* bare monoclinic-phase ZrO2 (-111) substrate, surface Zr atom (bonded to 6 O, and to N of the adsorbate; 1.3 Å below the adsorbate-free surface's top heavy atom; one of 2 alike) beside reacted SiMe3(NHSiMe3) (split into C3H9Si (on O) and C3H10NSi (on Zr)), surface coverage 0.75 nm⁻²: r²SCAN ΔSCF on r²SCAN+rVV10 geometries (remark: its lab check passed, but had no case like this; its calibration, in a metal, may not carry over; other products may be lower; less sure for a transition metal in a compound) Zr 3d5/2 XPS binding energy referred to the vacuum level of the surface before adsorption and calibrated to a single measured peak 186.68 eV